Calculated properties

We ran r2SCAN+rVV10 on a surface N atom (bonded to 5 Ta, and to Ga of the adsorbate; 0.5 Å below the adsorbate-free surface's top heavy atom) beside intact adsorbed GaMe3 on distorted form of the adsorbate-free c-TaN(100) surface (coverage 0.65 per nm²) (remark: the thin slab distorts; the surface is metastable, as it has a lower form) and found that its shortest bond length N-Ta is 2.22 Å, its longest bond length N-Ta is 2.38 Å and its bond length N-Ga (to the adsorbate) is 2.03 Å.